According to PBEsol + Landauer transport, C at the Σ3(111)[11̄0] coherent twin boundary in fcc Cu (interstitial, 6.02 solute atoms per nm²) (remark: the same calculation in r2SCAN missed its lab check on pure metals' clean boundaries; the solute hardly binds there; the solute's site lies off the boundary plane) has a segregation-induced change in GB specific resistance of 0.471 fΩ m², an areal resistance of 0.500 fΩ m², a R̄ of 35.8 % and a ballistic Landauer conductance per unit area of 0.7158 ×10¹⁵ S/m².
According to LAK + Landauer transport, N segregated to the Σ3 (112)[11̄0] coherent twin STGB in body-centred cubic Mo (interstitial, 2.74 solute atoms per nm²) (remark: the same calculation in r2SCAN missed its lab check on pure metals' clean boundaries) has a segregation-induced change in GB specific resistance of 0.178 fΩ m², an areal resistance of 0.844 fΩ m², a R̄ of 49.3 % and a ballistic Landauer conductance per unit area of 0.5845 ×10¹⁵ S/m².
At the PBEsol + Landauer transport level, the hcp Ru Σ7 (213̄0)[0001] symmetric tilt GB with Mg at the boundary (substituting for Ru, 1.64 solute atoms per nm²) (remark: the same calculation in r2SCAN missed its lab check on pure metals' clean boundaries; may not be converged) shows a segregation-induced change in GB specific resistance of 0.149 fΩ m², an areal resistance of 0.728 fΩ m², a R̄ of 51.5 % and a ballistic Landauer conductance per unit area of 0.7074 ×10¹⁵ S/m².